First-principles data

Q: What does r2SCAN give for O_i defect in amorphous Ga-Zn oxide, cation ratio Ga:Zn = 1:2 (total charge -1, r(O–Zn) = 1.83 Å, 1.94 Å, 1.97 Å) (remark: a learned potential made the glass)?
A: The Bader charge of that O is -1.22 e.